First-principles data

* BaSr₁₅(1 1 4) surface (space group P4/mmm), BaSr₁₅ termination above BaSr₁₅: r2SCAN workfunction 2.69 eV
* MgTiIrAl (space group F-43m), Si on Al's site, in the growth that favours it most: r2SCAN with HSE06 band edges defect formation energy at mid-gap 0.92 eV
* AlCs₃Te₃(0 1 0) surface (space group P2₁/c), Cs termination above Te: r2SCAN+rVV10 theoretical surface electronic gap 2.49 eV
* GeO₆Se₂ (space group P2₁/c), neutral O vacancy (VO), 4e site (0.28, 0.16, 0.98), under O-rich conditions: r2SCAN formation energy of the unrelaxed defect 3.40 eV, change in total magnetic moment 0.0 μB
* As₄CdMgSn₂ (space group I4̄), Al at the Sn position (AlSn), 2b (0, 0, 0.5): r2SCAN+rVV10 with HSE06 band edges transition level ε(0/-1) measured from the VBM 0.02 eV, transition level ε(0/-1) measured down from the CBM 0.82 eV
* Ba2CaWO6 (space group I4/m): r2SCAN with HSE06 band edges (remark: only lower bounds) p-type limit of EF − EV 1.66 eV, n-type doping limit below the CBM -0.38 eV
* Cs2DyCl5 (space group Pnma), (100) surface, ending in 2 Cl over Cs, Cl, Dy and Cs, from the bulk band edges: r2SCAN+rVV10 (remark: 4f levels left out) electron affinity 2.04 eV
* As₃SbSi₂Zn₂(1 0 0) surface (space group C2), half a layer of SbAs termination above ZnSi, from the bulk band edges: r2SCAN electron affinity 4.18 eV
* LaCu₀.₈₇₅Al₀.₁₂₅O₃ (space group R3̄c), statistically disordered mixed crystal: r2SCAN average first-neighbour Cu–O interatomic distance 1.95 angstrom, average first-neighbour Al–O interatomic distance 1.91 angstrom
* Ba2GaSnAs (space group P21/m), (100) surface, ending in As over Ba: r2SCAN+rVV10 shift of the outer As atoms toward the vacuum, relative to the slab midplane 0.17 angstrom
* zinc blende ZnS, Cu at the Zn position (CuZn): r2SCAN with HSE06 band edges (remark: further charges may be stable) transition level ε(0/-1) measured from the VBM 1.51 eV, transition level ε(0/-1) measured down from the CBM 1.86 eV; vs expt.: ZnS (zinc blende, F-43m): defect level above the valence band 1.2 eV (for Cu, acceptor)
* GeO₆S₂ (space group P2₁/c), O vacancy (VO), 4e (0.28, 0.17, 0.97), under optimal growth conditions for forming this defect: r2SCAN with HSE06 band edges defect formation energy ΔHD,q (q = +2, EF = EV) -1.54 eV, defect formation energy ΔHD,q (q = +1, EF = EV) -0.40 eV, defect formation energy ΔHD,q (q = 0, EF = EV) 1.85 eV, defect formation energy ΔHD,q (q = -1, EF = EV) 5.86 eV, defect formation energy ΔHD,q (q = -2, EF = EV) 10.16 eV